EAM (force field) gives TaW5Mo (space group Fmm2) a lowest zone-center optical phonon frequency (negative if imaginary) of 50.78 cm-1.

PET-OMat-S (machine-learned potential) gives tetragonal Zr2IrCo (space group P4/mmm) a lowest zone-center optical phonon frequency (negative if imaginary) of 89.75 cm-1.

DFT (r2SCAN) predicts that tetragonal MoPd5Si4 (space group P4/mmm) has a lowest zone-center optical phonon frequency (negative if imaginary) of 32.04 cm-1.

MACE-MPA-0 (machine-learned potential) gives orthorhombic BaCo2Si (space group Pmmn) a lowest zone-center optical phonon frequency (negative if imaginary) of 37.94 cm-1.

MACE-MPA-0 (machine-learned potential) gives tetragonal CrNiPd6 (space group P4/mmm) (remark: not the ground state) a lowest zone-center optical phonon frequency (negative if imaginary) of 64.48 cm-1.

MACE-MPA-0 (machine-learned potential) gives Ni8Si (space group I4/mmm) a lowest zone-center optical phonon frequency (negative if imaginary) of 147.5 cm-1.

PET-OMat-S (machine-learned potential) gives monoclinic TiSeO5 (space group C2/c) a lowest zone-center optical phonon frequency (negative if imaginary) of -263.4 cm-1.

N12 gives Li2RhGa (space group F-43m) a lowest zone-center optical phonon frequency (negative if imaginary) of 196.6 cm-1.

MACE-MPA-0 (machine-learned potential) gives cubic TiFeCoIn (space group F-43m) a lowest zone-center optical phonon frequency (negative if imaginary) of 193.9 cm-1.

PET-OMat-S (machine-learned potential) predicts that GdScGa (space group I4/mmm) has a lowest zone-center optical phonon frequency (negative if imaginary) of 70.89 cm-1.

hybrid DFT (HSE06) predicts that tetragonal Ta4RhSi (space group I422) has a lowest zone-center optical phonon frequency (negative if imaginary) of 83.72 cm-1.

PET-OMat-S+D3(BJ) (machine-learned potential) gives C5H5BrClN (space group Pca21) a lowest zone-center optical phonon frequency (negative if imaginary) of 16.48 cm-1.

r2SCAN+D3(BJ)-ATM predicts that rhombohedral YIn3AlN5 (space group R3m) has a lowest zone-center optical phonon frequency (negative if imaginary) of 36.10 cm-1.

DFT-PBEsol predicts that hexagonal HfPo (space group P6_3/mmc) has a lowest zone-center optical phonon frequency (negative if imaginary) of 75.67 cm-1.

hybrid DFT (HSE06) predicts that orthorhombic La4SbTe3 (space group Cmmm) has a lowest zone-center optical phonon frequency (negative if imaginary) of 51.23 cm-1.

PET-OMat-S (machine-learned potential) predicts that Ga6BN2As5 (space group Cm) has a lowest zone-center optical phonon frequency (negative if imaginary) of 52.13 cm-1.

DFT (r2SCAN) gives tetragonal FeCoNi6 (space group P4/mmm) a lowest zone-center optical phonon frequency (negative if imaginary) of 152.3 cm-1.

PET-OMat-S (machine-learned potential) gives rhombohedral GaCoF6 (space group R-3) a lowest zone-center optical phonon frequency (negative if imaginary) of 114.5 cm-1.

optB88-vdW gives Pb3HgS4 (space group P-43m) a lowest zone-center optical phonon frequency (negative if imaginary) of -26.11 cm-1.

MACE-MPA-0 (machine-learned potential) gives Co2O3 (space group Ia-3) a lowest zone-center optical phonon frequency (negative if imaginary) of 94.09 cm-1.

SevenNet-0 (machine-learned potential) gives La4Ni6Au2SiGe7 (space group I-42m) a lowest zone-center optical phonon frequency (negative if imaginary) of 32.91 cm-1.

MACE-MPA-0 (machine-learned potential) predicts that monoclinic BaAg2PbSSe3 (space group Cm) has a lowest zone-center optical phonon frequency (negative if imaginary) of 16.44 cm-1.

DFT (r2SCAN) gives InGa3Al2N6 (space group C222) (-1% biaxial strain in the (001) plane) a lowest zone-center optical phonon frequency (negative if imaginary) of 151.7 cm-1, an average electronic part of the relative permittivity of 5.265 and a mean long-wavelength refractive index of 2.295.

SevenNet-l3i5 (machine-learned potential) gives monoclinic Ti2NbMoCo4Al4 (space group Cm) a lowest zone-center optical phonon frequency (negative if imaginary) of 62.64 cm-1.

MACE-MPA-0 (machine-learned potential) predicts that MnFeAu4Ga2 (space group P4/mmm) (remark: doubtful: it relaxed to a cell whose proportions differ from the given one's by over 8%) has a lowest zone-center optical phonon frequency (negative if imaginary) of -28.30 cm-1.

rigid-ion Morse (force field) predicts that rhombohedral NiGeO3 (space group R-3) has a lowest zone-center optical phonon frequency (negative if imaginary) of 169.2 cm-1.

SevenNet-0 (machine-learned potential) gives GaB2NSb2 (space group P3m1) a lowest zone-center optical phonon frequency (negative if imaginary) of 54.32 cm-1.

MACE-MPA-0+D3(BJ) (machine-learned potential) gives orthorhombic BaPbTi2O6 (space group Pmm2) a lowest zone-center optical phonon frequency (negative if imaginary) of -54.47 cm-1.

PET-MAD-S 1.6+D3(BJ) (machine-learned potential) predicts that orthorhombic In3Al2N2As3 (space group Imm2) has a lowest zone-center optical phonon frequency (negative if imaginary) of 42.70 cm-1.

EAM (force field) gives tetragonal Ti5Co4Ag (space group P4/mmm) (remark: doubtful: it relaxed to a cell whose proportions differ from the given one's by over 8%) a lowest zone-center optical phonon frequency (negative if imaginary) of 63.62 cm-1.

PET-OMat-S (machine-learned potential) predicts that tetragonal Sc2Ti2MoAl3 (space group I-4m2) has a lowest zone-center optical phonon frequency (negative if imaginary) of 107.6 cm-1.

DFT-PBEsol gives tetragonal Mg2SeTe (space group P-4m2) a lowest zone-center optical phonon frequency (negative if imaginary) of 63.01 cm-1, an average electronic part of the relative permittivity of 5.238 and a mean long-wavelength refractive index of 2.289.